First-principles data

crystal & space group & system & method & remark & (+2/+3) CTL above the VBM [eV] & (+1/+2) CTL above the VBM [eV] \\
\hline
ferroelectric TaLiO$_{3}$ & R3c & Cl in an interstitial position (Cl$_\text{i}$) & G₀W₀@r2SCAN + r2SCAN relaxation energies & a lower state may be missing; a charge may not be stable; the host's gap is unsure; the guest may have taken a host atom's site; not converged with the cell's size; not checked against measurements & 2.07 & 1.84 \\